At the r²SCAN + spin-orbit coupling level, Wadsley–Roth Nb12WO33 shows a spin-splitting energy ΔE (VB) of 2 meV and a conduction-band spin splitting of 0.00 meV.